Simulation summary

Nb3RuCN2 in #107, at 6 GPa by DFT (r2SCAN) → cell parameter a 4.355 Å, c-axis lattice parameter 8.527 Å, ρ_calc 8.622 g/cm^3, mean nearest-neighbour (NN) spacing 2.142 Å, shortest bond length from N to its first coordination sphere 2.115 Å, maximum first-shell bond length around nitrogen 2.184 Å
W2MoPd3Si3 in I4mm, on the lattice of W2MoGe3Si3 by MS2 → N(E) within ~0.2 eV of EF 0.869 states/eV per atom
MnRhGe in #189 by DFT (LDA) → total magnetic moment per atom 1.2 μB/atom
MnFePtNi5 in #71 by DFT (LDA) → total magnetic moment per atom 1.2 μB/atom
NbWSe4 in #8 by DFT (PBE) (remark: doubtful: it includes the strain energy of another functional's geometry) → enthalpy of formation -0.7 eV atom⁻¹
TiSiC2 in #186, ε_biax = -3% in the (0001) plane by PET-MAD-S 1.6 (machine-learned potential) → cell volume per atom 11 Å³ per atom
BaSrHfTiO6 in #129 by DFT (PBE) (remark: doubtful) → average electron effective mass 0.69 m0
Ti2GeO2, two-dimensional structure, keeping the V2GeO2 lattice by optB88-vdW → calculated band-gap energy 0.2 eV